Computed values

r2SCAN run on scandium hafnium carbide ScHf3C4 [P2_1/m, No. 11], (001) slab finished: surface energy γ = 1.7 J/m²
r2SCAN run on potassium zinc phosphide KZnP [P6_3/mmc, No. 194], (11-22) slab finished: surface energy γ = 0.6 J/m²
r2SCAN+rVV10 run on As10ORb22Zn5 [P-1, No. 2], (1-10) slab finished: surface energy γ = 0.3 J/m²
r2SCAN run on neodymium aluminum carbide NdAl3C3 [P6_3/mmc, No. 194], (0001) slab finished: surface energy γ = 1.7 J/m²